Computed values

Formula & Case & Functional & Remark & Lowest segregation energy E_seg,min with respect to the most stable solute site in bulk Ir (negative if bound) [eV] \\
\hline
Si impurity at the fcc Ir Σ9 (221)[11̄0] symmetric tilt GB & 1.13 solute atoms/nm² & RPBE & the same calculation in r2SCAN missed its lab check & -0.67 \\